First-principles data

formula, space group, system, method, remark, result
"hydroxylated rutile SnO2(110), with 4.7 terminal OH and 4.7 bridging OH per nm²", -, "(dimethylamino)trimethylsilane adsorbed, 1.29 nm² supercell, gas pressure 10 Pa", transition-state theory on rev-vdW-DF2//r²SCAN+rVV10, "not checked against measurements; a lower, reacted state exists; sensitive to the slab's thickness", "log10 of the equilibrium site occupancy (fraction of sites) by the intact molecule at 250 °C, neglecting reactions -7.5"
OH-terminated amorphous InGaZnO4 (6.9 OH nm⁻²), -, "surface Ga atom (bonded to 3 O, and to C of the adsorbate; 2.0 Å below the adsorbate-free surface's top heavy atom) beside reacted AlEt3 (split into C4H10Al (on O) and C2H5 (on Ga)), coverage 0.86 × 10¹⁴ cm⁻²", PBEsol ΔSCF on r²SCAN+rVV10 geometries, "its lab check passed, but had no case like this; one small patch, and a learned potential made the glass; the surface is metastable, as it has a lower form; other products may be lower", E_B(Ga 2p3/2) − E_B(substrate Ga 2p3/2) -0.08 eV
H-Ge(111) surface with each top Ge atom singly terminated, -, "etch step (*Ge)3GeH + HCl(g) → (*Ge)2GeHCl + *GeH (HCl breaking the Ge-Ge back bond), lateral cell size: 1.25 nm²", r²SCAN+rVV10, -, "out-of-plane dipole change per cell at the transition state (relative to the surface before reaction, positive outwards) -0.50 e Å; transition-state Hirshfeld charge of the reacting chlorine atom -0.30 e; transition-state Hirshfeld charge of the reacting hydrogen atom -0.04 e; μ_⊥(products adsorbed) − μ_⊥(initial surface) per cell, positive toward the vacuum -0.19 e Å"
wurtzite Al0.67Sc0.33N with Zn on 4.17% of the cation sites and Ti on 4.17% of the cation sites, -, "stress-free, one quasi-random Al28Sc16Ti2Zn2N48 cell, uniform polarization reversal through the layered hexagonal structure", LDA, not checked against measurements; probably an upper bound, activation barrier for ferroelectric switching 27.3 meV per formula unit
nitrogen outdiffusion at the ruthenium (0001) surface, -, "1.7 × 10¹⁴ N atoms/cm², migration from the most favorable site 2.15–4.3 Å deep to the most favorable one no deeper than 2.15 Å", r²SCAN+rVV10 + harmonic transition-state theory on rescaled rev-vdW-DF2 geometries and vibrations, -, rate constant at 200 °C expressed as log₁₀(k/s⁻¹) -5.5; rate constant at 300 °C expressed as log₁₀(k/s⁻¹) -2.3; rate constant at 400 °C expressed as log₁₀(k/s⁻¹) 0.0
"H_i defect in amorphous In-Ga-Zn oxide, cation ratio In:Ga:Zn = 10:1:1", -, "q = -1, H attached to an O that binds In at 2.20 Å, 2.22 Å and 2.25 Å, with the second-nearest O 1.96 Å from H", r2SCAN, a learned potential made the glass; this method's wavenumbers just missed their lab check, "ω(O-H), harmonic stretch 3634 cm^-1; O–H bond distance 0.971 Å; Bader charge of H 0.58 e"
a-InGaZnO (In:Ga:Zn = 1:2:1), -, "O atom (neighbours Ga at 1.92 Å (which has 4 O), Ga at 1.94 Å (4 O), In at 2.34 Å (5 O), In at 2.38 Å (6 O); 3.14 Å from the defect) at an O vacancy holding two H (charge +1; as H2; the missing O was bonded to 1 In, 1 Ga and 1 Zn; nearest metals Ga at 2.0 Å, Zn at 2.0 Å, In at 2.9 Å, Ga at 3.1 Å and Ga at 3.2 Å)", HSE06 on r²SCAN geometries, not checked against measurements; a learned potential made the glass; this form is never the stable one in HSE06, isotropic component of the ¹⁷O hyperfine tensor -31.2 MHz; ¹⁷O HFC tensor principal value of least magnitude -21.6 MHz; ¹⁷O hyperfine coupling A_yy (intermediate-magnitude principal value) -21.8 MHz; largest-magnitude principal value of the ¹⁷O hyperfine tensor -50.2 MHz
W, "Im-3m, No. 229", As_W, r2SCAN, -, Ω_rel (supercell size: 216 sites) -1.3 Å3; distance from the point-defect atom to the closest tungsten atom 2.76 Å; Bader charge of the As defect atom -0.71 e